Compound; Case; Method; Remark; Result
hydroxylated α-Al2O3(0001), with 15.3 bridging OH per nm²; "band of the O-H stretch of hydrogen-bonded OH bonded to two Al (the higher in wavenumber of 2 such; 2 modes per cell) at the reacting site after the step O-H* + MoOCl4 → O-MoOCl3* + HCl, 1.4 nm² cell"; r²SCAN+rVV10; "such values missed their lab check in r2SCAN+rVV10; the product may have lower forms"; "lowest harmonic frequency in the band 3718 cm-1; highest harmonic frequency in the band 3725 cm-1; harmonic wavenumber ν̃ probed by a surface-normal electric field 3719 cm-1; harmonic vibrational frequency (E ∥ surface) 3724 cm-1"
hexagonal La2O3; O-site N (NO), M_tot = 2 μ_B at q = +3, M_tot = 1 μ_B at q = +2; DD-r²SCAN; "one charge is never the lowest (negative U); such barriers missed their lab check, and real ones can be far lower"; E_b (Marcus), electron capture, q = +3 1.27 eV
gas-phase dissociative ionization e⁻ + VH(OEt)3 → VH(OEt)2 + OEt⁺ (rearranged) + 2 e⁻; -; PBE0-D3(BJ)//ωB97X-D3(BJ); not checked against measurements; E_th (thermochemical, 0 K) 9.58 eV
tricarbonyl(1,3-cyclohexadiene)ruthenium adsorbed on bare Cu(111); 1.14 intact molecules per nm²; r²SCAN+rVV10; "this method missed its lab check; partly dissociated, with a bond stretched by over 18%; at best metastable, as a reacted form is lower in r2SCAN+rVV10"; energy of adsorption, negative when adsorption is favorable -1.49 eV